Simulation summary

Sc2WMn3 [C2/m] by r2SCAN -> cell volume per atom 16.8 Å3/atom
trigonal Ag2NiO3 [P-3m1, trigonal] by r2SCAN+U -> cell volume per atom 11.2 Å3/atom
trigonal Mg3PdCu2 [P-3m1, trigonal] by r2SCAN -> cell volume per atom 15.4 Å3/atom
orthorhombic BaPdAl4 [Pmma, orthorhombic] by r2SCAN -> cell volume per atom 22.0 Å3/atom
Zr5CAs3 [P63/mcm] by r2SCAN -> cell volume per atom 17.4 Å3/atom
tetragonal Sr3ScIn12 [P4/mmm, tetragonal] by r2SCAN -> cell volume per atom 26.7 Å3/atom
ZnAl2(SeO3)4 [Pc] by r2SCAN -> cell volume per atom 13.0 Å3/atom
monoclinic Pr2Sm3NpN6 [C2/m, monoclinic] by r2SCAN -> cell volume per atom 16.4 Å3/atom